Within PBEsol ΔSCF on r2SCAN+rVV10 geometries, an O atom (in C2H7OSi; bonded to H and Si; accepting an H bond from O) of the adsorbed product of the step O-SiMe2(NMe2)* + H2O → O-SiMe2(OH)* + HNMe2 (earlier: SiMe2(NMe2)2 binds at O-H and loses NMe2 as HNMe2) on amorphous SiO₂ bearing 4.1 OH groups per square nanometer (0.69 nm⁻² coverage) (remark: its lab check passed, but had no case like this; one small patch, and a learned potential made the glass; the surface is metastable, as it has a lower form; the product may have lower forms) is found to have a core-level O 1s binding energy (from the vacuum level of the adsorbate-free surface, calibrated to one measured line) of 538.57 eV and a core-level O 1s binding-energy shift (relative to the substrate's own line) of 0.40 eV.